Computed values

ordered Ga0.25Al0.75Sb0.25As0.75 (R3m) was studied in HSE, where its calculated electronic band gap equals 1.13 eV.

Within GGA-PBEsol, MgBeSe2 (Cm) is found to have a calculated electronic band gap of 2.67 eV.

SnSi5 (I-4m2) (uniaxial [001] strain of +1.5%) was studied in GW (G0W0@HSE06), where its calculated electronic band gap equals 0.94 eV.

TiNiAg (I4mm) was studied in r²SCAN, where its calculated electronic band gap equals 0.00 eV.

Within HSE, trinickel nitride (Ni3N) (P6322) is found to have a calculated electronic band gap of 0.00 eV.

Within HSE, MgZn5Te6 (P3m1) is found to have a calculated electronic band gap of 2.25 eV.

B2 nickel monoaluminide ([001]–[110] shear strain: +4.5%) was studied in MVS, where its calculated electronic band gap equals 0.00 eV. Measurements on unstrained NiAl (CsCl structure, Pm-3m) find a band gap of 0 eV (metallic, no gap).

Within r²SCAN, Mg6Pd2Al (P-3m1) is found to have a calculated electronic band gap of 0.00 eV.

V3NbN4 (I4/mmm) was studied in mBEEF, where its calculated electronic band gap equals 0.00 eV.

rubidium magnesium hydride (RbMgH3) (R-3m) was studied in DD-RSH-CAM, where its calculated electronic band gap equals 5.20 eV.

Within LDA+SOC, RbLi2BN2 (I4/mmm) is found to have a calculated electronic band gap of 3.13 eV.

HgGa2S2Se2 (C2) (at 3 GPa) was studied in DD-RSH-CAM, where its calculated electronic band gap equals 2.62 eV.